Computed values

Within r2SCAN+rVV10, ReOsGaGe2 (I4mm) is found to have a shear modulus of 61 GPa and a Young's modulus of 167 GPa.
Within r2SCAN+rVV10, Au₂SiTe₃ (Cc) is found to have a shear modulus of 16 GPa and a Young's modulus of 42 GPa.
Within r2SCAN, BiAlTeO6 (P-31c) is found to have a shear modulus of 78 GPa and a Young's modulus of 200 GPa.
TaTi₂GaScSbO₁₂ (Cm) was studied in r2SCAN, where its shear modulus equals 105 GPa and its Young's modulus equals 269 GPa.
Na3WSb3Te2O18 (P3) was studied in r2SCAN+rVV10, where its shear modulus equals 59 GPa and its Young's modulus equals 151 GPa.
Within r2SCAN, Cu₂Pd₂Li (R3̄m) is found to have a shear modulus of 38 GPa and a Young's modulus of 104 GPa.
Within r2SCAN+rVV10, Al5Sb4P (R3m) is found to have a shear modulus of 34 GPa and a Young's modulus of 87 GPa.
Within PBEsol, Mg₆B₂N (P6̄m2) is found to have a shear modulus of 41 GPa and a Young's modulus of 100 GPa.
Within r2SCAN, Zr₅Cl₄ (P3̄m1) is found to have a shear modulus of 16 GPa and a Young's modulus of 42 GPa.
YbPdSn2 (Cmcm) was studied in r2SCAN, where its shear modulus equals 28 GPa and its Young's modulus equals 74 GPa.
Within r2SCAN, Sc₇O₂N₅ (C2/m) is found to have a shear modulus of 159 GPa and a Young's modulus of 381 GPa.
InZn₂PS₂ (Imm2) was studied in r2SCAN+rVV10, where its shear modulus equals 33 GPa and its Young's modulus equals 87 GPa.
Within PBEsol, ZnNiMg₂Ge₂ (P4̄m2) is found to have a shear modulus of 38 GPa and a Young's modulus of 100 GPa.
Ta₂N₃ (P4̄m2) was studied in r2SCAN+rVV10, where its shear modulus equals 202 GPa and its Young's modulus equals 511 GPa.
AlSc₃La₄O₁₂ (P1̄) was studied in r2SCAN, where its shear modulus equals 90 GPa and its Young's modulus equals 230 GPa.
MgAl2SiAs4 (P-42m) was studied in r2SCAN, where its shear modulus equals 38 GPa and its Young's modulus equals 97 GPa.
Within r2SCAN, KNbSi2O7 (P4bm) is found to have a shear modulus of 59 GPa and a Young's modulus of 150 GPa.
Na3Li2Cu3Ti4O12 (C2/m) was studied in r2SCAN+U, where its shear modulus equals 54 GPa and its Young's modulus equals 141 GPa.
CdAl30SiSb32 (P-42m) was studied in r2SCAN+rVV10, where its shear modulus equals 27 GPa and its Young's modulus equals 69 GPa.
Mo₃Zr₃GeC₅ (R3m) was studied in PBEsol, where its shear modulus equals 155 GPa and its Young's modulus equals 386 GPa.
Within r2SCAN+U, CrMgP₂O₇ (P1̄) is found to have a shear modulus of 62 GPa and a Young's modulus of 158 GPa.
Within r2SCAN, Zr₆C₂ON₂ (C2/m) is found to have a shear modulus of 127 GPa and a Young's modulus of 316 GPa.
theta-tantalum(III) nitride (P6̄m2) was studied in r2SCAN, where its shear modulus equals 258 GPa and its Young's modulus equals 624 GPa. In the lab, TaN (hcp) shows a Young's modulus of 575.6 GPa.
ScMgB4 (P6/mmm) was studied in r2SCAN, where its shear modulus equals 147 GPa and its Young's modulus equals 343 GPa.